Computed values

* a-SiO₂ with an OH site density of 4.1 sites/nm², full inhibitor layer of bis(dimethylamino)dimethylsilane (bound by SiMe2(NMe2)2 + H* → SiC4H12N* + C2H7N), 1.45 nm² supercell, coverage of 2.1 molecules/nm²: r²SCAN+rVV10 (remark: one patch of a glass that a learned potential made; the slab has a lower form) slab E_HOMO (vacuum level = 0) -5.10 eV, energy of the slab's lowest empty electronic level with the vacuum level at zero -1.26 eV